crystal  space group  method  result
trigonal yttrium oxyfluoride  -  r²SCAN  me* (DOS) 5.3 m_0; CB effective density of states at room temperature 3e+20 cm^-3; splitting between the lowest and second-lowest conduction bands 1.51 eV; effective mass (holes) 2.9 m_0; m*_DOS,h 8.7 m_0; valence-band effective DOS at room temperature 6.4e+20 cm^-3
GaPt12Zr3  P4/mmm, No. 123  r²SCAN  λ at the reflectance dip 550 nm; reflectivity at the dip wavelength 55 %